Calculated properties

compound  symmetry  theory  K0 [GPa]
V2Os  P-3m1  DFT-HSE06  297
Hg2Zn2Se3Te  No. 115  Stillinger-Weber (force field)  56
ZrTi2Si6  No. 21  PET-MAD-S 1.6 (machine-learned potential)  126
HfCuGa5  P4/mmm  DFT-PBEsol  98
Ti3Nb3W2Al4  No. 139  DFT-PBEsol  162
In3Al2P2Sb3  No. 160  GAM  44
VCr3W2  Amm2  DFT-PBEsol  279
ordered Sn0.5Ge2.5N4  No. 216  BEEF-vdW  190
YNi2GeSb  I4mm  DFT-PBEsol  118
ordered ZrTe0.25Se0.75  No. 107  DFT-PBEsol  69
AgCuAl2S4  No. 121  PET-OMAD-S (machine-learned potential)  80
TaAl  P63/mmc  PET-OMAD-S (machine-learned potential)  157
ordered Sn0.5Si0.5O2  No. 30  DFT-PBEsol  215
Sc2SnSe2S2  Cm  DFT-PBEsol  51
Al4SeS3Cl4  No. 156  PET-OMAD-S+D3(BJ) (machine-learned potential)  29
BeCdSn2Sb2As2  Fmm2  MACE-MPA-0 (machine-learned potential)  50
CaZr2Pd2  No. 139  DFT-PBEsol  94
YScCSe  P-3m1  PET-MAD-S 1.6 (machine-learned potential)  99
AlGaSe5  No. 82  SevenNet-0 (machine-learned potential)  18
V4AuSiC2  P-6m2  PET-MAD-S 1.6 (machine-learned potential)  192
RbAcS2  No. 194  SevenNet-0 (machine-learned potential)  25
HfNb4  C2/m  PET-OMat-S (machine-learned potential)  145
CsCuCdSe2  No. 67  PET-OMat-S (machine-learned potential)  16
LuTeH  No. 187  PET-OMat-S (machine-learned potential)  84